According to LDA on r2SCAN+rVV10 geometries, a shorted MIM capacitor with a wurtzite Al0.67Sc0.33N(0001) dielectric and Mo(110) electrodes (8 cation planes thick, ordered alloy with zigzag chains of the rarer cation, bcc Mo strained to fit the film, single domain, with In in place of all the outermost cations at its top interface, polarized toward the top interface) (remark: not checked against measurements; an interface reacted) has an n-type Schottky barrier shift at the top interface with respect to the stoichiometric case of -0.30 eV.